DFT results

With rev-vdW-DF2, we obtain for the sublimation Cu2(C12H30N5Si2)2(s) → Cu2(C12H30N5Si2)2(g) (C12H30N5Si2 has SMILES CN(C)C(=N[Si](C)(C)C)N=C([N-][Si](C)(C)C)N(C)C) (C2/c molecular crystal with 2 formula units in the primitive unit cell) (remark: this method missed its lab check on differences between like compounds; this functional's sublimation energies depend on the pseudopotentials) an energy of sublimation in the static-lattice approximation of 179.8 kJ mol⁻¹, a Δ_subH at 298 K (approximated by static Δ_subE − 2RT) of 174.8 kJ mol⁻¹, a negative of the intermolecular contribution to the lattice energy (−U_inter) of 188.3 kJ mol⁻¹ and an energy of the gas-phase optimised molecule relative to the isolated molecule in its crystal conformation of -8.5 kJ mol⁻¹.